DFT results

| Formula | Space group | System | Theory | Calculated bandgap energy [eV] | measured |
|---|---|---|---|---|---|
| orthorhombic perovskite BaTiO3 | - | under 10 GPa pressure | WC | 1.91 | BaTiO3 (P4mm): band gap = 3.2 eV (undoped) |
| monoclinic In2Al3PAs4 | Cm | - | HSE06@PBE | 1.75 | - |
| D022 VNi3 | - | under 16 GPa pressure | GGA-PBEsol | 0.00 | - |
| trigonal LaLu3O6 | P3m1 | - | GGA-PBE | 3.95 | - |
| BiInSeTe2 | - | two-dimensional (2D) nanosheet | PBE0@PBE | 1.42 | - |
| trigonal ordered ZnS0.75Se0.25 | P3m1 | under biaxial strain of +0.5% in the (11-20) plane | PBEsol+D3(BJ)+SOC | 1.39 | - |
| monoclinic ordered MoS1.25Se0.75 | Pm | - | vdW-DF-cx | 0.71 | - |
| tetragonal Ag2CuAl | P4/mmm | under 4 GPa pressure | GGA-PBEsol | 0.00 | - |